We ran r2SCAN meta-GGA on Zr₂CrCo₃ [R3̄m] and found that its mean Bader charge on zirconium atoms is 1.32 e, its mean Bader charge on chromium atoms is -0.02 e and its mean Bader charge on cobalt atoms is -0.88 e. We ran r²SCAN+rVV10 on AmO₂(H₂AsO₄)₂·H₂O [C2/c] and found that its mean Bader charge on americium atoms is 2.68 e, its mean Bader charge on hydrogen atoms is 0.65 e, its mean Bader charge on arsenic atoms is 2.85 e and its mean Bader charge on oxygen atoms is -1.12 e. We ran r2SCAN meta-GGA on Fr₅ReO₆ [C2/m] and found that its mean Bader charge on francium atoms is 0.85 e, its mean Bader charge on rhenium atoms is 3.06 e and its mean Bader charge on oxygen atoms is -1.22 e. We ran r2SCAN meta-GGA on VFeCoRu [Pmmm] and found that its mean Bader charge on vanadium atoms is 1.06 e, its mean Bader charge on iron atoms is 0.34 e, its mean Bader charge on cobalt atoms is -0.37 e and its mean Bader charge on ruthenium atoms is -1.03 e. We ran r2SCAN meta-GGA on Cu₂Au₅Si [Cmcm] and found that its mean Bader charge on copper atoms is 0.25 e, its mean Bader charge on gold atoms is -0.23 e and its mean Bader charge on silicon atoms is 0.67 e. We ran r2SCAN meta-GGA on BaTh₂NpN₅ [Immm] and found that its mean Bader charge on barium atoms is 1.43 e, its mean Bader charge on thorium atoms is 2.36 e, its mean Bader charge on neptunium atoms is 2.21 e and its mean Bader charge on nitrogen atoms is -1.67 e. When MgIn₃Bi₂ [I4₁/amd] is calculated with r²SCAN+rVV10, the mean Bader charge on magnesium atoms is 1.48 e, the mean Bader charge on indium atoms is 0.06 e and the mean Bader charge on bismuth atoms is -0.83 e. When La₃Ir₂Sn₄ [C2/m] is calculated with r2SCAN meta-GGA, the mean Bader charge on lanthanum atoms is 1.44 e, the mean Bader charge on iridium atoms is -1.29 e and the mean Bader charge on tin atoms is -0.43 e.